formula; case; functional; remark; result
slab model of the tetragonal Hf0.5Zr0.5O2 (110) surface (P42/nmc, free-standing, 6 cation layers); indexed with a = 3.6 Å, b = 3.6 Å, c = 5.2 Å, Hf and Zr on alternating planes, each surface with 2 NH in place of O per 26 Å²; one-shot HSE06 on r2SCAN+rVV10 orbitals and geometries; "not checked against measurements; the bare film is only metastable; it may have no barrier to the lower form; only metastable"; total-energy change per substitution of NH for O on the bare film, with uptake of NH3 and release of H2O (negative when energetically favoured) 0.800 eV
isolated slab with 6 metal-atom layers built from bulk antipolar Pbca ZrO2 in the (100) orientation; indexed with a = 10.1 Å, b = 5.3 Å, c = 5.1 Å, coverage of 1 NH3 per 27 Å² on each surface; r2SCAN+rVV10; "not checked against measurements; the bare film is only metastable"; adsorption energy per NH3 relative to the bare film (negative if favorable) -1.588 eV
unsupported 8-cation-layer (011) slab cleaved from ferroelectric o-HfO2 (Pca21); polar along c, peroxide formed by adding 3 O to each face of the 37 Å² cell; r2SCAN on r2SCAN+rVV10 geometries; "not checked against measurements; includes the effect of the field from its faces' net charge; the bare film is only metastable"; energy change on O2 uptake by the bare film to form peroxide, per oxygen atom added (negative if favored) 0.479 eV